Computed values

SOGGA run on Fe5Co2Ni (Cmm2, #35), uniaxial ε_[100] = +2%, ε⊥ = 0 finished: calculated band gap = 0.00 eV
hybrid DFT (HSE06) run on HgFeC4N4S4 (I-4, #82) finished: calculated band gap = 2.35 eV